DFT results

- LaYSbTe (space group R3m), neutral Te vacancy, 28-atom cell, from the pure elements: r2SCAN meta-GGA defect formation energy 4.37 eV
- AgAuS₂ (space group P2₁/c, no. 14), neutral silver vacancy, 32-atom host supercell, chemical potentials taken from the elemental phases: HSE06 hybrid DFT (remark: doubtful: it includes the strain energy of another functional's geometry) defect formation energy 1.43 eV
- MgRhCu₂ (space group P4/mmm, no. 123), neutral hydrogen in an interstitial position, 32-atom host supercell, chemical potentials taken from the elemental phases: DFT-LDA (remark: doubtful: it includes the strain energy of another functional's geometry) defect formation energy -0.93 eV
- Ta2NbNi3Al6 (space group Cm), neutral Al vacancy (site 1 of 6), 36-atom cell, from the pure elements: HSE06 hybrid DFT (remark: doubtful: it includes the strain energy of another functional's geometry) defect formation energy 2.16 eV
- ordered Zr₃In₀.₅Al₀.₅ (space group Pm-3, no. 200), neutral aluminum vacancy, 32-atom host supercell, chemical potentials taken from the elemental phases: r2SCAN meta-GGA defect formation energy 3.80 eV
- In₃Al₃P₂As₄ (space group P3m1, no. 156), neutral antisite arsenic on the indium sublattice (site 2 of 3), 48-atom host supercell, chemical potentials taken from the elemental phases: HSE06 hybrid DFT defect formation energy 1.97 eV
- Ca₂NCl (space group P6₃/mmc, no. 194), neutral antisite chlorine on the nitrogen sublattice, 32-atom host supercell, chemical potentials taken from the elemental phases: r2SCAN+D4 defect formation energy 1.40 eV
- MgCdSeTe (space group Cc), neutral Xe interstitial, 32-atom cell, from the pure elements: MS-B86bl (remark: doubtful: it includes the strain energy of another functional's geometry) defect formation energy 3.69 eV
- V₂MoCr (space group P4/mmm, no. 123), neutral antisite vanadium on the molybdenum sublattice, 32-atom host supercell, chemical potentials taken from the elemental phases: DFT (PBEsol) defect formation energy 0.11 eV
- chalcopyrite CuGaSe₂, neutral interstitial gallium, 32-atom host supercell, chemical potentials taken from the elemental phases: DFT (PBEsol) defect formation energy 2.33 eV
- In₃Ga₃Al₂P₈ (space group Pmm2, no. 25), neutral antisite aluminum on the indium sublattice (site 2 of 2), 64-atom host supercell, chemical potentials taken from the elemental phases: AM05 (remark: doubtful: it includes the strain energy of another functional's geometry) defect formation energy -0.72 eV
- TaRuPt2 (space group P4/mmm), neutral Ta vacancy, 32-atom cell, from the pure elements: r2SCAN meta-GGA defect formation energy 3.42 eV
- NaSnF₂Cl (space group P2₁/m, no. 11), neutral chlorine vacancy, 30-atom host supercell, chemical potentials taken from the elemental phases: r2SCAN+D3(BJ)-ATM defect formation energy 3.65 eV
- YCuIn₅ (space group P4/mmm, no. 123), neutral antisite copper on the indium sublattice (12-fold site), 28-atom host supercell, chemical potentials taken from the elemental phases: PET-OMat-S (machine-learned potential) defect formation energy 0.47 eV
- Hf4ZrC4N (space group R3m), neutral N interstitial, 40-atom cell, from the pure elements: r2SCAN+SOC (remark: doubtful: it includes the strain energy of another functional's geometry) defect formation energy 2.37 eV
- Fe₅Al₄Si (space group P4/mmm, no. 123), neutral silicon vacancy, 40-atom host supercell, chemical potentials taken from the elemental phases: r2SCAN meta-GGA (remark: doubtful: it includes the strain energy of another functional's geometry) defect formation energy 2.98 eV